At the r²SCAN level, Zn$_4$MnSc (F$\bar{4}$3m) shows a CIE L* of 80, a CIELAB a* (+ red, − green) of 4, a CIELAB b* of 5 and a C* (CIELAB color) of 6.

At the r²SCAN level, In$_4$PtPd$_3$Ba$_2$ (P$\bar{4}$m2) shows a plasma energy of 4.19 eV, a square root of the mean-square Fermi velocity of 5.55 ×10⁵ m/s, an electrical resistivity times electron MFP of 16.5 ×10⁻¹⁶ Ω m², a lowest free-carrier plasma energy of 2.89 eV, a maximum plasma frequency of 4.70 eV and a resistivity × MFP along the best axis of 12.7 ×10⁻¹⁶ Ω m².

At the r²SCAN level, ZnPtZrSc (Pmmm) shows a shortest Sc–Zn distance of 2.86 Å and a shortest Zr–Pt distance of 2.86 Å.

In the lab, TiS2 (P-3m1) shows a density of 3.28 g/cm³ and a bulk modulus of 45.9 GPa. According to r2SCAN+rVV10, TiS2 (P63mc) has a shear modulus μ of 24.9 GPa, a Young's modulus of 62.0 GPa, a Poisson's ratio σ of 0.25, a ρ$_{calc}$ of 3.15 g/cm3, a bulk modulus of elasticity of 31.3 GPa and an elastic anisotropy (universal index) of 7.3.